Simulation summary

We ran GGA-PBEsol on the (001) surface of BaAsF (Cmcm) (slab thickness = 4.3 Å) and found that its density of states within about 0.2 eV of the Fermi level is 0.952 states/eV per atom.
When the (100) surface of NbW4Mo (C2/m) (11.7 Å film) is calculated with SG4, the density of states within about 0.2 eV of the Fermi level is 0.676 states/eV per atom.